Computed values

Compound & Space group & Case & Functional & Remark & Result \\
\hline
TiIrRuSn & I$\bar{4}$m2 & - & r2SCAN & - & lowest zone-center optical phonon frequency (negative if imaginary) 130.3 cm⁻¹ \\
In$_4$AlGaP$_2$As$_4$ & Cm & (001)-plane biaxial strain: +1.5% & r²SCAN+SOC & - & calculated VBM–CBM gap 0.36 eV \\
BaCaCuIn & R3m & - & HSE06 & - & formation energy -0.22 eV/atom \\
ScInS$_3$ & P2$_1$/m & - & HSE06+D3 & - & V/N 24.7 Å^3/atom \\
LaNiO$_3$ & Imma & applied [010]–[001] shear of +0.75% & r2SCAN & - & electronic DOS in a window of about ±0.2 eV centered on the Fermi energy 0.288 states/eV per atom; E(ε) − E(0) 0.181 meV per atom; shear stress τ 0.695 GPa \\
Pb$_3$Sn$_2$SeTe$_4$ & I4mm & at 1.5 GPa & HSE06 & - & calculated VBM–CBM gap 0.34 eV \\
V$_6$RhGa & Pm$\bar{3}$ & - & PBEsol & - & formation energy -0.29 eV/atom \\
KCdSbBr$_5$Cl & P1 & - & r2SCAN & - & conduction-band effective mass 1.02 m0 \\
Li3MoO3F3 & R3 & - & r²SCAN+D3(BJ)-ATM & - & static dielectric constant 9.4 \\
TlTeH & P-1 & +1.6% biaxial strain in the (100) plane & rVV10 & doubtful & lowest zone-center optical phonon frequency (negative if imaginary) 20.71 cm⁻¹ \\
MgGeAs$_2$ & Pna2$_1$ & - & r2SCAN & - & formation energy -0.36 eV/atom \\
MgCd$_2$S$_2$Se & Imm2 & - & r²SCAN+D3(BJ) & doubtful: it includes the strain energy of another functional's geometry & formation energy -1.05 eV/atom \\